Calculated properties

Q: What does r2SCAN meta-GGA give for the (101̄0) face of CdPdLa in P6̄2m (film thickness 13.2 Å)?
A: The mean distance to the closest neighbouring atom is 2.904 Å, the distance between the top and bottom atomic planes of the slab is 11.75 Å and the smallest interatomic separation is 2.794 Å.